{"compound": "Ag4TiSe4 (silver titanium selenide)", "space_group": "I-42m", "method": "r2SCAN+rVV10 and r2SCAN", "position of the strongest infrared absorption band [1/cm]": 304, "integrated intensity of the strongest infrared absorption band [km/mol]": 455, "summed IR intensity ΣI_IR [km/mol]": 840, "frequency of the highest polar LO mode [1/cm]": 315}
{"compound": "CsBa2Cr2F11 (cesium barium chromium fluoride)", "space_group": "I4/mmm", "method": "r2SCAN+U and HSE06", "position of the strongest infrared absorption band [1/cm]": 529, "integrated intensity of the strongest infrared absorption band [km/mol]": 1656, "summed IR intensity ΣI_IR [km/mol]": 3757, "frequency of the highest polar LO mode [1/cm]": 648}
{"compound": "monoclinic AgSbS2", "space_group": "C2/c", "method": "r2SCAN", "position of the strongest infrared absorption band [1/cm]": 278, "integrated intensity of the strongest infrared absorption band [km/mol]": 288, "summed IR intensity ΣI_IR [km/mol]": 1159, "frequency of the highest polar LO mode [1/cm]": 336}
{"compound": "LaCrO4 (lanthanum chromium oxide)", "space_group": "I41/amd", "method": "r2SCAN+U and HSE06", "position of the strongest infrared absorption band [1/cm]": 716, "integrated intensity of the strongest infrared absorption band [km/mol]": 3080, "summed IR intensity ΣI_IR [km/mol]": 5986, "frequency of the highest polar LO mode [1/cm]": 954}
{"compound": "Li2BeCl4 (lithium beryllium chloride)", "space_group": "Pnma", "method": "r2SCAN", "position of the strongest infrared absorption band [1/cm]": 501, "integrated intensity of the strongest infrared absorption band [km/mol]": 355, "summed IR intensity ΣI_IR [km/mol]": 2576, "frequency of the highest polar LO mode [1/cm]": 641}
{"compound": "UO2(O2)·4H2O", "space_group": "C2/c", "method": "r2SCAN+rVV10 and r2SCAN", "position of the strongest infrared absorption band [1/cm]": 3196, "integrated intensity of the strongest infrared absorption band [km/mol]": 5613, "summed IR intensity ΣI_IR [km/mol]": 20565, "frequency of the highest polar LO mode [1/cm]": 3554}
{"compound": "Sn2Na3ClF6", "space_group": "R-3c", "method": "r2SCAN", "position of the strongest infrared absorption band [1/cm]": 406, "integrated intensity of the strongest infrared absorption band [km/mol]": 823, "summed IR intensity ΣI_IR [km/mol]": 2625, "frequency of the highest polar LO mode [1/cm]": 509}
{"compound": "Pb6BAs5O20", "space_group": "P-4", "method": "r2SCAN", "position of the strongest infrared absorption band [1/cm]": 771, "integrated intensity of the strongest infrared absorption band [km/mol]": 4211, "summed IR intensity ΣI_IR [km/mol]": 23710, "frequency of the highest polar LO mode [1/cm]": 1009}
{"compound": "alpha-TbB3O6", "method": "r2SCAN", "position of the strongest infrared absorption band [1/cm]": 1430, "integrated intensity of the strongest infrared absorption band [km/mol]": 2324, "summed IR intensity ΣI_IR [km/mol]": 9835, "frequency of the highest polar LO mode [1/cm]": 1583}
{"compound": "ZnCu2GeTeS3", "space_group": "Cm", "method": "r2SCAN", "position of the strongest infrared absorption band [1/cm]": 351, "integrated intensity of the strongest infrared absorption band [km/mol]": 288, "summed IR intensity ΣI_IR [km/mol]": 1697, "frequency of the highest polar LO mode [1/cm]": 364}
{"compound": "Cs2NaMnF6 (cesium sodium manganese fluoride)", "space_group": "I4/mmm", "method": "r2SCAN+U and HSE06", "position of the strongest infrared absorption band [1/cm]": 526, "integrated intensity of the strongest infrared absorption band [km/mol]": 787, "summed IR intensity ΣI_IR [km/mol]": 2004, "frequency of the highest polar LO mode [1/cm]": 579}
{"compound": "tetragonal KN3", "space_group": "I4/mcm", "method": "r2SCAN", "position of the strongest infrared absorption band [1/cm]": 2109, "integrated intensity of the strongest infrared absorption band [km/mol]": 1771, "summed IR intensity ΣI_IR [km/mol]": 2010, "frequency of the highest polar LO mode [1/cm]": 2168}
{"compound": "Y7ScO12 (yttrium scandium oxide)", "space_group": "C2/c", "method": "r2SCAN", "position of the strongest infrared absorption band [1/cm]": 345, "integrated intensity of the strongest infrared absorption band [km/mol]": 2533, "summed IR intensity ΣI_IR [km/mol]": 17403, "frequency of the highest polar LO mode [1/cm]": 630}
{"compound": "bodieite (Bi2SO10Te2)", "method": "r2SCAN", "position of the strongest infrared absorption band [1/cm]": 600, "integrated intensity of the strongest infrared absorption band [km/mol]": 1830, "summed IR intensity ΣI_IR [km/mol]": 13460, "frequency of the highest polar LO mode [1/cm]": 1152}
{"compound": "C8H6O5Zn", "space_group": "C2/c", "method": "r2SCAN+rVV10 and r2SCAN", "position of the strongest infrared absorption band [1/cm]": 3294, "integrated intensity of the strongest infrared absorption band [km/mol]": 2226, "summed IR intensity ΣI_IR [km/mol]": 10972, "frequency of the highest polar LO mode [1/cm]": 3360}
{"compound": "LuO2H2Cl", "space_group": "Pnma", "method": "r2SCAN+rVV10 and r2SCAN", "position of the strongest infrared absorption band [1/cm]": 3686, "integrated intensity of the strongest infrared absorption band [km/mol]": 659, "summed IR intensity ΣI_IR [km/mol]": 3086, "frequency of the highest polar LO mode [1/cm]": 3709}
{"compound": "Al7Te10 (aluminum telluride)", "space_group": "R32", "method": "r2SCAN+rVV10 and r2SCAN", "position of the strongest infrared absorption band [1/cm]": 258, "integrated intensity of the strongest infrared absorption band [km/mol]": 971, "summed IR intensity ΣI_IR [km/mol]": 4735, "frequency of the highest polar LO mode [1/cm]": 378}
{"compound": "Ba2Ni7F18 (barium nickel fluoride)", "space_group": "P-1", "method": "r2SCAN+U and HSE06", "position of the strongest infrared absorption band [1/cm]": 352, "integrated intensity of the strongest infrared absorption band [km/mol]": 589, "summed IR intensity ΣI_IR [km/mol]": 5543, "frequency of the highest polar LO mode [1/cm]": 550}
{"compound": "V2O3 (vanadium oxide)", "space_group": "C2/c", "method": "PBEsol+U", "position of the strongest infrared absorption band [1/cm]": 447, "integrated intensity of the strongest infrared absorption band [km/mol]": 1399, "summed IR intensity ΣI_IR [km/mol]": 5079, "frequency of the highest polar LO mode [1/cm]": 691}
{"compound": "InAlF6 (indium aluminum fluoride)", "space_group": "P-31c", "method": "r2SCAN", "position of the strongest infrared absorption band [1/cm]": 589, "integrated intensity of the strongest infrared absorption band [km/mol]": 629, "summed IR intensity ΣI_IR [km/mol]": 2449, "frequency of the highest polar LO mode [1/cm]": 723}
{"compound": "BiAuS2 (bismuth gold sulfide)", "space_group": "R-3m", "method": "r2SCAN+rVV10 and r2SCAN", "position of the strongest infrared absorption band [1/cm]": 176, "integrated intensity of the strongest infrared absorption band [km/mol]": 966, "summed IR intensity ΣI_IR [km/mol]": 1329, "frequency of the highest polar LO mode [1/cm]": 383}
{"compound": "SiO2", "space_group": "P6322", "method": "r2SCAN", "position of the strongest infrared absorption band [1/cm]": 1097, "integrated intensity of the strongest infrared absorption band [km/mol]": 1209, "summed IR intensity ΣI_IR [km/mol]": 2548, "frequency of the highest polar LO mode [1/cm]": 1290}
{"compound": "KI (potassium iodide)", "space_group": "Pm-3m", "method": "r2SCAN+rVV10 and r2SCAN", "position of the strongest infrared absorption band [1/cm]": 85, "integrated intensity of the strongest infrared absorption band [km/mol]": 144, "summed IR intensity ΣI_IR [km/mol]": 144, "frequency of the highest polar LO mode [1/cm]": 132, "lab value": "KI (rock-salt, Fm-3m): zone-centre LO phonon 139 cm⁻¹ (single crystal, from assignment of second-order Raman spectra)"}
{"compound": "Ca3In2O6 (calcium indium oxide)", "space_group": "Pmc21", "method": "r2SCAN", "position of the strongest infrared absorption band [1/cm]": 324, "integrated intensity of the strongest infrared absorption band [km/mol]": 795, "summed IR intensity ΣI_IR [km/mol]": 7482, "frequency of the highest polar LO mode [1/cm]": 621}